We ran DFT-r2SCAN on epsilon-Bi$_{2}$O$_{3}$ (space group Pccn, orthorhombic) and found that its r2SCAN high-frequency relative permittivity is 5.39.
We ran DFT-r2SCAN on Sr$_{4}$Sb$_{2}$Se (space group I-42d, tetragonal) and found that its r2SCAN high-frequency relative permittivity is 7.53.
When As$_{2}$Cl$_{5}$ (space group P-1, triclinic) is calculated with DFT-r2SCAN, the r2SCAN high-frequency relative permittivity is 3.16.
We ran DFT-r2SCAN on ZrTiNb$_{2}$O$_{6}$N$_{2}$ (space group P-1, triclinic) and found that its r2SCAN high-frequency relative permittivity is 7.34.